Simulation summary

DFT-r2SCAN run on Pt-Cu-Ni compound PtCu₄Ni₂ (P1̄) finished: N(E) within ~0.4 eV of EF = 0.827 states/eV per atom, ΔH_mix relative to PtNi₆ (R3̄) and PtCu₆ (R3̄) = 37.01 meV/atom
DFT-r2SCAN run on Ca₆Sb₅P (P31m) finished: reflectance at 589 nm = 25.31 %, n at 589 nm = 2.799, extinction coefficient k at 589 nm = 0.748, n at 193 nm = 1.540, extinction coefficient k at 193 nm = 1.895
DFT-HSE06 run on strontium palladium germanide Sr₃Pd₂Ge₄ (C2/m), (110) face, 7.8 Å film finished: N(E) within ~0.2 eV of EF = 0.404 states/eV per atom
EAM (force field) run on (0001) D019 MoCo₃ surface (P6₃/mmc), 4.0 Å film finished: γ_surf = 1.76 J m-2
DFT-HSE06 run on HfAgZn14 (Amm2), neutral Ag-on-Zn antisite (next to 11 Zn), 32-atom cell, from the pure elements (remark: doubtful: it includes the strain energy of another functional's geometry) finished: defect formation energy = -0.05 eV
PET-OMAD-S (machine-learned potential) run on YAu8Al2 (C2/m) finished: bulk modulus B = 117 GPa
DFT (LDA) run on Pd-Ag compound Pd₂Ag₇ (P3̄1m), (101̄0) face, 17.0 Å film finished: N(E) within ~0.2 eV of EF = 0.316 states/eV per atom
HISS run on Hf₂Ta₂CN₃ (P3̄m1) finished: N(E) within ~0.2 eV of EF = 0.243 states/eV per atom
HSE12s run on (112̄0) ordered CdS₀.₂Se₀.₆Te₀.₂ surface (R3m), 8.6 Å film (remark: doubtful: it includes the strain energy of another functional's geometry) finished: γ_surf = 0.29 J m-2
DFT-r2SCAN run on zirconium titanium molybdenum nitride ZrTi₂MoN₂ (P2/m), substitutional boron impurity at the nitrogen site (B_N) (next to 4 Ti and 2 Zr), 1 in 8 finished: N(E) within ~0.4 eV of EF = 0.574 states/eV per atom
DFT-r2SCAN run on AuAg5 (P4/mmm), (110) surface, 8.1 Å film finished: γ_surf = 1.04 J m-2
DFT-PBEsol run on Co-Ni-Cu compound CoNiCu₂ (R3m), (112̄0) face, 6.2 Å film finished: total magnetic moment per atom = 0.59 μ_B/atom
HISS run on NbMoSe₃Te (Pmn2₁), nanosheet, 2 layers finished: N(E) within ~0.2 eV of EF = 0.473 states/eV per atom
DD-RSH-CAM run on tantalum niobium oxide TaNbO₅ (Cc), substitutional rhenium impurity at the tantalum site (Re_Ta), 1 in 4 (remark: doubtful: differences from other cells or methods may come from unequal k-meshes, smearings or other settings) finished: maximum local spin moment = 1.694 μB
DFT-HSE06 run on (010) ordered Ba₀.₅Ca₀.₅O surface (Pnma), 7.3 Å film finished: average nearest-neighbour interatomic distance = 2.306 Å, slab thickness between the outermost nuclei = 5.613 Å, separation of the closest pair of atoms = 2.199 Å
MACE-MPA-0 (machine-learned potential) run on Cr-Pt-Al compound CrPt₂Al (P4/mmm) finished: G_VRH = 78.17 GPa, Young's modulus E in the Hill approximation = 208.0 GPa, elastic modulus C11 = 272.7 GPa, elastic modulus C12 = 145.9 GPa, elastic modulus C13 = 175.9 GPa, elastic modulus C33 = 310.5 GPa
DFT-HSE06 run on sodium silver copper phosphide Na₄AgCuP₂ (C2/m), substitutional mercury impurity at the copper site (Hg_Cu), 1 in 4 finished: theoretical maximum gap around the Fermi energy = 0.876 eV, theoretical E_LUMO − E_HOMO = 0.000 eV
optB88-vdW run on Pd2Si (Fm-3m), As substituting for Si, 1 in 8 finished: N(E) within ~0.4 eV of EF = 0.497 states/eV per atom
DFT-r2SCAN run on AgCuTeO (P4/nmm) finished: V/N = 19.3 A^3/atom
r²SCAN+rVV10 run on PdZrMoSe6 (Cm), neutral B interstitial, 27-atom cell finished: N(E) within ~0.4 eV of EF = 0.285 states/eV per atom
r²SCAN+rVV10+SOC run on platinum copper germanide Pt₄Cu₅Ge (P1̄) (remark: doubtful: it includes the strain energy of another functional's geometry) finished: heat of formation = -0.21 eV atom⁻¹
DFT-r2SCAN run on cesium zinc tin telluride Cs₂ZnSnTe₄ (I4̄2m), substitutional germanium impurity at the tin site (Ge_Sn), 1 in 4 finished: substitution energy E_sub = 0.53 eV
DFT-r2SCAN run on Ru-Al compound RuAl₂ (Fddd), substitutional lutetium impurity at the ruthenium site (Lu_Ru), 1 in 8 finished: theoretical E_LUMO − E_HOMO = 0.000 eV
DFT-HSE06 run on Sr-Ni-Ag compound Sr₃NiAg (C2/m), (010) face, 8.2 Å film (remark: doubtful: the cells may differ in a second way, such as a distortion that only some of them made, so their differences needn't come from the stated change) finished: N(E) within ~0.2 eV of EF = 0.575 states/eV per atom
DFT-r2SCAN run on rubidium yttrium thallium sulfide RbY₂TlS₄ (P6̄m2) finished: electron band mass = 0.85 m0
DFT-r2SCAN run on ordered Mg₀.₂₅Cd₀.₂₅Zn₀.₅S (P3m1), substitutional indium impurity at the cadmium site (In_Cd), 1 in 4 finished: theoretical maximum gap around the Fermi energy = 1.993 eV, theoretical E_LUMO − E_HOMO = 0.000 eV
DFT-PBEsol run on barium copper silicide Ba₃Cu₂Si₄ (C2/m), neutral silicon antisite on the copper site (Si_Cu), 27-atom cell, from the pure elements finished: defect formation energy = -0.69 eV
PET-MAD-S 1.6+D3(BJ) (machine-learned potential) run on CdZnGeO₄ (Imma), substitutional antimony impurity at the zinc site (Sb_Zn), 1 in 4 (remark: doubtful: it relaxed to a cell whose proportions differ from the given one's by over 8%) finished: substitution energy E_sub = 2.50 eV
HSE12s run on ordered Ta₀.₁₂₅Nb₀.₈₇₅N (P6̄m2) finished: theoretical E_gap = 0.00 eV
TM run on Ca₂Cu₄Si₃P (P4mm) finished: N(E) within ~0.4 eV of EF = 0.266 states/eV per atom
DFT-PBEsol run on LiCaBi (Pnma), (100) surface, 11.5 Å film finished: conduction band minimum below the vacuum level = 2.96 eV
DFT-HSE06 run on barium chromium niobium oxide Ba₂CrNbO₆ (Fm3̄m), substitutional cobalt impurity at the chromium site (Co_Cr), 1 in 4 (remark: not the ground state) finished: theoretical E_LUMO − E_HOMO = 1.431 eV, M_tot per cell = 13 μB, maximum local spin moment = 3.175 μB